Simulation summary

Crystal	Symmetry	Case	Functional	Remark	Result
NiCuZn2	Pmmm	-1.2% biaxial strain in the (010) plane	PET-OMat-S (machine-learned potential)	-	strain energy Es 0.554 meV per atom; mean biaxial stress (tension positive) -0.700 GPa
Mg2SSe	P-4m2	+1.6% uniaxial strain parallel to [001]	r²SCAN+D3(BJ)	-	strain energy Es 0.561 meV per atom; stress along the uniaxial loading direction (positive for tension) 0.487 GPa
tetragonal BaTiO3	P4mm	-0.8% uniaxial strain along [001]	rigid-ion Morse (force field)	doubtful	strain energy Es 0.336 meV per atom; stress along the uniaxial loading direction (positive for tension) -1.077 GPa
Sr2Ti2Sb2OF2	I4/mmm	+1.5% biaxial strain in the (001) plane	PET-OMat-S (machine-learned potential)	-	strain energy Es 4.359 meV per atom; mean biaxial stress (tension positive) 2.192 GPa
YSc2InN4	Pmm2	(001) biaxial strain, ε = +2%	PET-OMAD-S (machine-learned potential)	-	strain energy Es 11.42 meV per atom; mean biaxial stress (tension positive) 7.255 GPa
HfTiSe4	Cmmm	under uniaxial strain of +4.5% in the [100] direction, other dimensions fixed	PET-MAD-S 1.6 (machine-learned potential)	-	strain energy Es 23.43 meV per atom; stress along the uniaxial loading direction (positive for tension) 6.394 GPa
hexagonal Y2O3	P-3m1	[11-20], [0001] shear strain component = +4.5%	SevenNet-l3i5 (machine-learned potential)	-	strain energy Es 6.348 meV per atom; shear stress 3.245 GPa
Sb2Se2Te	-	2D slab, isotropic in-plane strain of +3%	r2SCAN	doubtful	strain energy Es 13.75 meV per atom
MgSnO3	R32	under uniaxial strain of +2.4% in the [11-20] direction, other dimensions fixed	LDA	-	strain energy Es 5.640 meV per atom; stress along the uniaxial loading direction (positive for tension) 6.649 GPa
wurtzite InN	-	-1.5% uniaxial strain parallel to [0001]	LAK	-	strain energy Es 1.742 meV per atom; stress along the uniaxial loading direction (positive for tension) -2.265 GPa
ZrTiSi4	F222	[100], [010] shear strain component = +3%	PET-MAD-S 1.6 (machine-learned potential)	-	strain energy Es 2.869 meV per atom; shear stress 2.056 GPa
tetragonal BiOBr	P4/nmm	-0.75% uniaxial strain parallel to [100]	r²SCAN+D4	-	strain energy Es 0.351 meV per atom; stress along the uniaxial loading direction (positive for tension) -0.700 GPa
Nd2O2Se	P-3m1	+2% (0001) biaxial strain, out-of-plane dimension fixed	PET-OMat-S (machine-learned potential)	-	strain energy Es 10.79 meV per atom; mean biaxial stress (tension positive) 4.134 GPa
Hg4Se3S	P-43m	-2.4% biaxial strain in the (001) plane	PBE+D3(BJ)	-	strain energy Es 3.448 meV per atom; mean biaxial stress (tension positive) -0.825 GPa
PbTe	P63/mmc	(0001) biaxial strain, ε = -1.5%	GFN1-xTB (tight binding)	-	strain energy Es 3.198 meV per atom; mean biaxial stress (tension positive) -1.157 GPa
SnSiO4	Pc	+4.5% biaxial strain in the (001) plane, other dimensions held	PET-OMAD-S (machine-learned potential)	-	strain energy Es 7.349 meV per atom; mean biaxial stress (tension positive) 1.519 GPa
LaFeSi	P4/nmm	under uniaxial strain of -4.5% in the [001] direction, other dimensions fixed	SevenNet-0 (machine-learned potential)	-	strain energy Es 10.24 meV per atom; stress along the uniaxial loading direction (positive for tension) -3.757 GPa
ScGaO3	P63/mmc	(11-20) biaxial strain, ε = -1.2%	LDA	-	strain energy Es 2.945 meV per atom; mean biaxial stress (tension positive) -3.645 GPa
MgHgSe2	R3m	(0001) biaxial strain, ε = +0.8%	MACE-MPA-0 (machine-learned potential)	-	strain energy Es 0.921 meV per atom; mean biaxial stress (tension positive) 0.628 GPa
CaCoNiP2	I-4m2	+3.6% uniaxial strain parallel to [001]	CHGNet 0.3.0 (machine-learned potential)	-	strain energy Es 2.779 meV per atom; stress along the uniaxial loading direction (positive for tension) 1.423 GPa
HfSiO4	P21	-3% (001) biaxial strain, out-of-plane dimension fixed	B3LYP+D3(BJ)	doubtful: it includes the strain energy of another functional's geometry	strain energy Es -4.742 meV per atom
KMgSb	P4/nmm	(001) biaxial strain, ε = -3%	PET-OMat-S (machine-learned potential)	-	strain energy Es 9.651 meV per atom; mean biaxial stress (tension positive) -1.621 GPa
HfTiSiGe	Pm	-3% (001) biaxial strain, out-of-plane dimension fixed	MACE-MPA-0 (machine-learned potential)	-	strain energy Es 35.71 meV per atom; mean biaxial stress (tension positive) -12.47 GPa
CdZnSSe	P3m1	under uniaxial strain of -2.4% in the [0001] direction, other dimensions fixed	PBEsol	-	strain energy Es 5.615 meV per atom; stress along the uniaxial loading direction (positive for tension) -2.958 GPa
ZrMoSi4	P2	(010) biaxial strain, ε = -0.8%	MACE-MPA-0 (machine-learned potential)	-	strain energy Es 2.039 meV per atom; mean biaxial stress (tension positive) -2.758 GPa
SnGe	I-4m2	+2.4% uniaxial strain along [110]	PBE	doubtful	strain energy Es 4.139 meV per atom
CdSnSbBi	Pmm2	-2% biaxial strain in the (100) plane	rev-vdW-DF2	doubtful	strain energy Es 3.364 meV per atom
h-BN	P63/mmc	(0001) biaxial strain, ε = +3%	rev-vdW-DF2	-	strain energy Es 49.73 meV per atom; mean biaxial stress (tension positive) 27.96 GPa
Pt2TeSe3	P2/m	(001) biaxial strain, ε = +2%	PBE+D3(BJ)	-	strain energy Es 9.159 meV per atom; mean biaxial stress (tension positive) 3.497 GPa
Ga8P3NAs4	R3m	+1.5% (0001) biaxial strain, out-of-plane dimension fixed	r²SCAN+D4	-	strain energy Es 5.821 meV per atom; mean biaxial stress (tension positive) 3.010 GPa
Fe2AlO4 spinel	-	[001], [110] shear strain component = +2.4%	MACE-MPA-0 (machine-learned potential)	-	strain energy Es -3.564 meV per atom; shear stress 0.278 GPa
Fe5Co4Ni	P4/mmm	(001) biaxial strain, ε = +1%	EAM (force field)	-	strain energy Es 0.796 meV per atom; mean biaxial stress (tension positive) 1.144 GPa